Simulation summary

r2SCAN meta-GGA run on orthorhombic LiPtH3 (lithium platinum hydride) [No. 63] finished: Bader charge of H = -0.23 e